DFT results

| Formula | System | Functional | Δω_harm (²⁸Si→³⁰Si at defect Si) [cm-1] |
|---|---|---|---|
| GaAs | silicon–tellurium defect pair (Si_As–Te_As), charge 0, Cs symmetry, local vibrational mode: the highest of 3 | r2SCAN meta-GGA | -10.8 |